bare Ru(0001), reaction C2H5O* + H2O → EtOH + OH* at a full inhibitor layer of ethanol (bound by EtOH → C2H5O* + ½ H2; 5.7 per nm²), 1.57 nm² cell by r2SCAN+rVV10 => Bader charge on the reacting Ru atom in the transition state 0.23 e, Bader charge on the reacting H atom in the transition state 0.63 e